Computed values

anticotunnite Li2O | LAK | strong-absorption edge at α = 10 × 10⁴ cm⁻¹ 7.226 eV | power reflection coefficient at 589 nm 6.122 % | real refractive index (589 nm) 1.657 | k at 589 nm 0.000 | real refractive index (193 nm) 1.968 | k at 193 nm 0.000; vs expt.: Li2O (antifluorite (C1), Fm-3m): refractive index 1.644 (at 589 nm)
tetragonal ZnPb4SeTe4 (I4/mmm) | HSE06 | strong-absorption edge at α = 10 × 10⁴ cm⁻¹ 1.577 eV | power reflection coefficient at 589 nm 55.89 % | real refractive index (589 nm) 5.750 | k at 589 nm 2.564 | real refractive index (193 nm) 1.151 | k at 193 nm 1.366
MgSiO3 post-perovskite | LC-ωPBE | strong-absorption edge at α = 10 × 10⁴ cm⁻¹ 13.79 eV | power reflection coefficient at 589 nm 4.546 % | real refractive index (589 nm) 1.542 | k at 589 nm 0.000 | real refractive index (193 nm) 1.582 | k at 193 nm 0.000; vs expt.: MgSiO3 (clinoenstatite, P21/c): refractive index 1.654 (at 589 nm)
cubic SiI4 (I-43m) | r2SCAN+D4 | strong-absorption edge at α = 10 × 10⁴ cm⁻¹ 3.809 eV | power reflection coefficient at 589 nm 11.37 % | real refractive index (589 nm) 2.018 | k at 589 nm 0.000 | real refractive index (193 nm) 1.569 | k at 193 nm 1.411
tetragonal Bi2MgO6 (P42/mnm) | r2SCAN+rVV10 | strong-absorption edge at α = 10 × 10⁴ cm⁻¹ 2.189 eV | power reflection coefficient at 589 nm 20.03 % | real refractive index (589 nm) 2.543 | k at 589 nm 0.409 | real refractive index (193 nm) 1.810 | k at 193 nm 0.699
tetragonal TiZrBa2O6 (P4/mmm) | HSE06 | strong-absorption edge at α = 10 × 10⁴ cm⁻¹ 4.373 eV | power reflection coefficient at 589 nm 14.34 % | real refractive index (589 nm) 2.219 | k at 589 nm 0.000 | real refractive index (193 nm) 2.210 | k at 193 nm 0.562
orthorhombic AlGa4P2As3 (Imm2), (010) in-plane biaxial strain of -2.4% | PBEsol | strong-absorption edge at α = 10 × 10⁴ cm⁻¹ 2.222 eV | power reflection coefficient at 589 nm 37.46 % | real refractive index (589 nm) 4.124 | real refractive index (193 nm) 1.136 | k at 193 nm 2.756
AuS2Cl (C2221) | HSE06+D3 | strong-absorption edge at α = 10 × 10⁴ cm⁻¹ 1.992 eV | power reflection coefficient at 589 nm 37.05 % | real refractive index (589 nm) 3.913 | k at 589 nm 0.853 | real refractive index (193 nm) 2.110 | k at 193 nm 0.843
orthorhombic Ga2MgTe4 (Fmm2) | PBEsol | strong-absorption edge at α = 10 × 10⁴ cm⁻¹ 1.698 eV | power reflection coefficient at 589 nm 33.16 % | real refractive index (589 nm) 3.549 | k at 589 nm 0.738 | real refractive index (193 nm) 1.186 | k at 193 nm 2.322
monoclinic LiNaK4B2P4 (Cm) | evGW0@r2SCAN | strong-absorption edge at α = 10 × 10⁴ cm⁻¹ 3.956 eV | power reflection coefficient at 589 nm 13.58 % | real refractive index (589 nm) 2.167 | k at 589 nm 0.000 | real refractive index (193 nm) 1.819 | k at 193 nm 0.996
trigonal Al6NP4As (P3m1) | PBEsol | strong-absorption edge at α = 10 × 10⁴ cm⁻¹ 3.202 eV | power reflection coefficient at 589 nm 28.69 % | real refractive index (589 nm) 3.300 | k at 589 nm 0.145 | real refractive index (193 nm) 1.512 | k at 193 nm 2.697
CaSn2S3 (P-3m1) | BEEF-vdW | strong-absorption edge at α = 10 × 10⁴ cm⁻¹ 2.003 eV | power reflection coefficient at 589 nm 39.34 % | real refractive index (589 nm) 4.284 | k at 589 nm 0.573 | real refractive index (193 nm) 1.077 | k at 193 nm 1.891
H4Pb2CuO4I2 (P4mm) | HSE06 | strong-absorption edge at α = 10 × 10⁴ cm⁻¹ 5.469 eV | power reflection coefficient at 589 nm 11.23 % | real refractive index (589 nm) 2.008 | k at 589 nm 0.000 | real refractive index (193 nm) 2.958 | k at 193 nm 0.784
rhombohedral GaB4N3P2 (R3m) | evGW@r2SCAN | strong-absorption edge at α = 10 × 10⁴ cm⁻¹ 5.253 eV | power reflection coefficient at 589 nm 18.64 % | real refractive index (589 nm) 2.519 | k at 589 nm 0.000 | real refractive index (193 nm) 3.468 | k at 193 nm 0.797
C2H3AuClN (P21/m) | DD-PBE0 | strong-absorption edge at α = 10 × 10⁴ cm⁻¹ 5.763 eV | power reflection coefficient at 589 nm 8.528 % | real refractive index (589 nm) 1.825 | k at 589 nm 0.000 | real refractive index (193 nm) 2.372 | k at 193 nm 0.718
monoclinic Al2Ga4N5P (Cm), at a pressure of 6 GPa | mTASK | strong-absorption edge at α = 10 × 10⁴ cm⁻¹ 4.414 eV | power reflection coefficient at 589 nm 15.99 % | real refractive index (589 nm) 2.333 | k at 589 nm 0.003 | real refractive index (193 nm) 2.832 | k at 193 nm 0.928